interstitial H at the coincidence interface of CoAl(110) with Si-terminated 3C-SiC(111), one solute atom per 0.90 nm², matched at 8:11 surface cells, rotated by 12.4°, SiC strained by 3.1% and -3.3% | RPBE (remark: not checked against measurements; an idealized interface, with no sites tried inside the SiC; the host has moments that may be an artifact; the interface was relaxed in a higher electronic state) | segregation energy at the most stable site, relative to an interstitial site in bulk CoAl (negative = favourable): -0.92 eV